Calculated properties

crystal; space group; system; method; remark; result
orthorhombic In2AlAs2Sb; Imm2, #44; uniaxial strain ∥ [001]: -1.2%; r2SCAN; -; "longest center-to-vertex distance in the Al coordination polyhedron 2.652 Å; mean lateral strain ε_lat 0.412 %"
tetragonal BSbO4; I-4, #82; -; WC; -; atomic volume 13.2 A^3/atom
cubic AgCu2Al; F-43m, #216; -; rev-vdW-DF2; -; atomic volume 14.2 A^3/atom
Y2ScInN4; R3m; -0.5% biaxial strain in the (11-20) plane; PET-OMat-S (machine-learned potential); -; atomic volume 13.4 A^3/atom
tetragonal NiAgIn4; I422, #97; (001) in-plane biaxial strain of -0.5%; r2SCAN; -; atomic volume 20.1 A^3/atom
glaserite-type K3NaSe2O8; P-3m1; -3% uniaxial strain along [1-100]; r2SCAN; doubtful; hole effective mass (harmonic mean over directions) 3.056 m_0
trigonal MnCo4O5; P3m1, #156; -; PBE+U; -; max. atomic spin moment ms 4.540 Bohr magnetons
trigonal RuCo; P3m1, #156; -; PBE; -; "electronic density of states near the Fermi level (within about 0.2 eV) 1.021 states/eV per atom; spin polarization near EF -11.89 %; max. atomic spin moment ms 1.429 Bohr magnetons"